Calculated properties

## Ti6Mn5Fe (space group #71)
r2SCAN meta-GGA results
magnetisation: 0.35 T
spin polarisation at Fermi level: -67 %